EAM (force field) predicts that NiAg2Cu4 in R3m has a volume of 13.6 Å³ per atom.